## clean RuAl(110), C atom (bonded to H and 2 C; one of 4 alike) of intact adsorbed MgCp2, surface concentration Γ = 1.00 nm⁻²
r²SCAN ΔSCF on r²SCAN+rVV10 geometries results
remark: not checked against measurements; partly dissociated, with a bond stretched by over 18%; at best metastable, as a reacted form is lower
initial-state part of the C 1s shift (relative to C bonded to H, 2 C and Mg in gaseous MgCp2, after adding the adsorbate-free surface's work function): 1.24 eV

## 0/−1 couple [VOCl$_{2}$(H$_{2}$O)$_{3}$]/[VCl$_{2}$(OH)$_{2}$(H$_{2}$O)$_{2}$]⁻ in water
PBE0-D3(BJ)/SMD//B3LYP-D4 with no outer waters and a literature proton hydration energy results
remark: the same calculation in ωB97M-V/SMD missed its lab check; the method's mean absolute error on like measurements is 0.38 V
standard reduction potential E° versus the standard hydrogen electrode: -0.04 V

## ScF3(100) at its sixfold site, reaction Sc* + 3 F* + 3 SiBr4(g) → Sc vacancy + ScBr3(g) + 3 SiFBr3(g) at a top Sc atom (originally bonded to 6 F), 1.62 nm² cell
ωB97M-V//r²SCAN+rVV10 results
remark: r2SCAN+rVV10 missed its lab check on which materials etch; includes a rearrangement of the surface; the vacancy's form may be peculiar to r2SCAN+rVV10
overall reaction energy, normalised to the number of atoms removed: 3.34 eV

## clean Al(111) surface, Ta atom (in Cl4Ta; bonded to 4 Cl, and to 4 Al of the surface) of the adsorbed product of the step TaCl5 → TaCl4* + Cl*, surface concentration Γ = 0.91 nm⁻²
r²SCAN+rVV10 results
remark: the product may have lower forms
min. Ta-Cl bond distance: 2.34 Å
max. Ta-Cl bond distance: 2.49 Å
shortest Ta–Al_surf bond distance: 2.72 Å
longest Ta–Al(surf) bond length: 3.07 Å
vertical distance above the highest heavy atom of the adsorbate-free surface: 2.2 Å

## bare Rh(111) surface, ordered monolayer of the phosphonic acid C12H11O3P (R-PO(OH)2 → RPO3H* + ½ H2, R = biphenyl-4-yl), Γ = 4.6 molecules nm⁻², 2/cell
optB88-vdW on rev-vdW-DF2 geometries results
remark: not checked against measurements; noisy by about 0.05 eV
Φ$_{bare}$: 5.46 eV

## rutile TiO$_{2}$, titanium-site copper, total magnetic moment 4 μB for q = +1 and 3 μB for q = 0
DD-r²SCAN results
remark: the same atoms are lower as another defect; depends on the cell's size; the host itself traps this carrier about as well
transition level ε(0/+) measured from the VBM: 0.48 eV
transition level ε(0/+) measured down from the CBM: 3.00 eV

## coherent Si$_{0.5}$Ge$_{0.5}$/Si(001) heterostructure with Si$_{0.5}$Ge$_{0.5}$ strained to the substrate, Si atom (bonded to 2 Si at 2.37 to 2.50 Å and 1 Ge at 2.41 Å; 1.9 Å from the defect's centre; 3.5 Å into the Si0.5Ge0.5 from the interface) at a Si vacancy (charge -1; spin moment 1 μB; 4.9 Å into the Si0.5Ge0.5 from the interface) in a stack
PBEsol ΔSCF on HSE06 geometries results
remark: atoms' shifts narrowly missed their lab check; one small model of the interface; includes a move of the unpaired electrons, which photoemission may not show; the frozen core made Si's shifts 12% too large in test molecules
screening contribution to the Si 2p core-level shift, referenced to the average inside the Si$_{0.5}$Ge$_{0.5}$ without the defect: -0.38 eV

## zinc-blende SiGe (F-43m), Ag on Si's site, an ordered alloy, charge +1, spin 1, about Cs symmetry, nucleus: Ge with 3 Si at 2.37 to 2.40 Å and 1 Ag at 2.53 Å, 4.16 Å from the atom with the most spin, mean of 2 alike
hybrid DFT (HSE06) results
remark: the isotropic part lacks core polarization
smallest-magnitude principal value of the ⁷³Ge hyperfine tensor: -10.9 MHz
principal HFCC A(⁷³Ge), intermediate in magnitude: -11.3 MHz
principal ⁷³Ge HFCC of greatest magnitude: -32.2 MHz